1. Ca8PdAu5 (I-4), neutral Ca self-interstitial, supercell of 28 atoms: TM density of states within about 0.4 eV of the Fermi level 0.570 states/eV per atom
2. TaRu2In (P4/mmm), substitutional Sn impurity at the In site, 1 of 8 replaced: DFT-r2SCAN substitution energy 0.58 eV
3. Ag4In19Pb (Cm): DFT-r2SCAN lattice constant a 10.17 Å, lattice constant b 10.23 Å, lattice constant c 11.64 Å
4. Ti3TaC2 (P63/mmc), P substituting for C, 1 in 16: DFT-HSE06 density of states within about 0.4 eV of the Fermi level 0.459 states/eV per atom